DFT results

Compound	Space group	Theory	ΔE relative to R-3 [meV per atom]
ZnGeO3	Amm2	LDA	145.3
Sc2Se3	Immm	r²SCAN	8.94
tetragonal Sr2LaNbO6	No. 87	SevenNet-l3i5 (machine-learned potential)	29.32